| crystal | system | functional | remark | E$_{ads}$ (negative for stable adsorption) [eV] |
|---|---|---|---|---|
| acetic acid adsorbed on chlorinated rutile TiO2(110), with 2.6 terminal Cl and 2.6 bridging Cl per nm² | associative (non-dissociative) adsorption at 0.87 nm⁻² | ωB97M-V//r2SCAN+rVV10 | not checked against measurements; depends on the slab's thickness | -1.77 |